DFT results

SrAsH [P2$_{1}$/m, monoclinic], neutral arsenic monovacancy, 48 atoms per supercell by r2SCAN meta-GGA -> mean outward shift of the defect site's first shell of neighbours -1.526 Å, largest shift of a host atom 1.641 Å
Cu3Au-type PuPd$_{3}$ (111) surface, 9.3 Å thick film by DFT (PBEsol) -> work function 4.2 eV
Zr$_{2}$TiGeO$_{8}$ [I$\bar{4}$, tetragonal], antimony atom occupying a germanium lattice site, 1 out of 4 by SCAN+rVV10 (remark: doubtful: it includes the strain energy of another functional's geometry) -> substitution energy 3.2 eV
FrYO$_{2}$ (11$\bar{2}$0) surface [P6$_{3}$/mmc, hexagonal], 5.3 Å thick film by r2SCAN meta-GGA -> surface energy 0.8 J/m2
CaPt$_{3}$Si (100) surface [I4mm, tetragonal], 8.0 Å thick film by HSE06 hybrid DFT -> surface energy 1.4 J/m2
ScZnGaAl [Pmmm, orthorhombic], hafnium atom occupying a scandium lattice site, 1 out of 8 by HSE06 hybrid DFT -> density of states within about 0.4 eV of the Fermi level 0.249 states/eV per atom
Ir$_{2}$BiSbSe$_{2}$ [P2$_{1}$, monoclinic] by BLYP -> mean electron effective mass 0.27 m_e
Zr2Si [I4/mcm], Bi substituting for Si, 1 in 8 by r2SCAN meta-GGA -> density of states within about 0.4 eV of the Fermi level 0.493 states/eV per atom
ordered YSc$_{2.5}$Ga$_{0.5}$N$_{4}$ [C222, orthorhombic], neutral scandium monovacancy (site 1 of 4), vs. pure elements, 32 atoms/cell by r2SCAN meta-GGA -> formation energy 8.9 eV
Ag$_{3}$P$_{11}$ [Cm, monoclinic], tin atom occupying a phosphorus lattice site (site 5 of 7), 1 out of 22 by r2SCAN meta-GGA -> substitution energy 0.7 eV
Sr2ZnSb2 [Cmc21], Ga substituting for Zn, 1 in 6 by r2SCAN meta-GGA -> lattice constant a 4.711 Å, lattice constant b 17.46 Å, lattice constant c 7.914 Å, mean distance from the doped site to its 4 nearest neighbours 2.863 Å, change in volume per atom 0.544 %
Na$_{2}$AgAuTe$_{2}$ (11$\bar{2}$0) surface [P$\bar{6}$m2, hexagonal], 4.7 Å thick film by DFT (PBEsol) -> computed smallest direct gap 1.531 eV
Sc2S3 [Fddd], (001) surface, 5.5 Å film by PET-MAD-S 1.6 (machine-learned potential) -> surface energy 0.7 J/m2
CaMg$_{5}$P$_{4}$ (11$\bar{2}$0) surface [P$\bar{3}$m1, trigonal], 6.3 Å thick film by DFT (PBEsol) -> computed smallest direct gap 0.953 eV
YScCSe (11$\bar{2}$0) surface [R3m, rhombohedral], 8.9 Å thick film by EV93 -> ionization energy 3.5 eV
GaAlS$_{3}$ [Pnma, orthorhombic] by PET-OMat-S (machine-learned potential) -> lowest optical phonon at the zone centre (negative if imaginary) 35.64 cm⁻¹
NbS [P-3m1], Zr substituting for Nb, 1 in 18 by DFT (PBEsol) -> substitution energy -1.2 eV
BaZrO$_{3}$ [I4/mcm, tetragonal], bismuth atom occupying a zirconium lattice site, 1 out of 8 by r2SCAN meta-GGA -> lattice constant a 5.964 Å, lattice constant c 8.477 Å, mean distance from the doped site to its 6 nearest neighbours 2.200 Å, change in volume per atom 1.390 %
Mg4Pd2GaAl [P-6m2] by DFT (PBEsol) -> lowest optical phonon at the zone centre (negative if imaginary) 82.06 cm⁻¹
ordered PdSe$_{0.5}$S$_{1.5}$ [P2$_{1}$, monoclinic] by HSE12s -> density of states within about 0.4 eV of the Fermi level 0.011 states/eV per atom
InGa$_{4}$Al$_{2}$As$_{7}$ [R3m, rhombohedral], neutral arsenic monovacancy (site 2 of 7), 42 atoms per supercell by DFT (PBEsol) -> net spin moment of the cell 0.986 μB, largest spin moment on one atom 0.096 μB
HfSe$_{2}$, 2D slab by HISS -> ionization energy 6.5 eV
RbCrSe$_{2}$ [R3m, rhombohedral], neutral selenium monovacancy (site 2 of 2), 28 atoms per supercell by SCAN+rVV10 -> computed widest gap near the Fermi level 0.469 eV, computed gap between filled and empty levels 0.000 eV
TaNbVW (110) surface [F$\bar{4}$3m, cubic], 11.2 Å thick film by r2SCAN meta-GGA -> mean distance to the nearest neighbour 2.703 Å, distance between the film's outermost nuclei 8.947 Å, shortest distance between two atoms 2.668 Å
La$_{5}$Ir$_{2}$Zn$_{5}$ (100) surface [C2/m, monoclinic], 11.5 Å thick film by r2SCAN meta-GGA -> mean distance to the nearest neighbour 2.693 Å, distance between the film's outermost nuclei 10.77 Å, shortest distance between two atoms 2.482 Å
LaNiCu$_{2}$ (11$\bar{2}$0) surface [R3m, rhombohedral], 6.2 Å thick film by DFT-LDA (remark: doubtful: it includes the strain energy of another functional's geometry) -> surface energy 1.6 J/m2
RhSb$_{3}$Se$_{6}$S$_{2}$ [C2/m, monoclinic] by r2SCAN+D3(BJ) -> density 5.764 g/cm³, mean distance to the nearest neighbour 2.556 Å, lattice constant a 12.76 Å, lattice constant b 7.497 Å, lattice constant c 7.353 Å, β of the conventional cell 124.5 °
Cr3W2 [C2/m] by r2SCAN meta-GGA -> lattice constant a 12.31 Å, lattice constant b 4.200 Å, lattice constant c 5.206 Å, density 13.05 g/cm³, mean distance to the nearest neighbour 2.560 Å, β of the conventional cell 98.17 °
NbPtSi [Pnma], (010) surface, 5.7 Å film by r2SCAN+SOC -> density of states within about 0.2 eV of the Fermi level 0.763 states/eV per atom
TaMo2C2 [P4/mbm] by PET-MAD-S 1.6 (machine-learned potential) -> shear modulus (Hill average) 91.64 GPa, Young's modulus (Hill average) 248.1 GPa, elastic constant C11 406.0 GPa, elastic constant C12 327.4 GPa, elastic constant C13 155.8 GPa, elastic constant C33 467.2 GPa
MnPt$_{3}$ [P6$_{3}$/mmc, hexagonal], chromium atom occupying a manganese lattice site, 16.7% Cr substitution by PBEsol+DMFT -> largest lasting moment of a d shell in the paramagnet 3.873 μB, largest instantaneous moment of a d shell 3.990 μB
Y$_{3}$PdZn$_{3}$Si$_{2}$ [P31m, trigonal], neutral silicon monovacancy, 27 atoms per supercell by HSE06 hybrid DFT -> density of states within about 0.4 eV of the Fermi level 0.342 states/eV per atom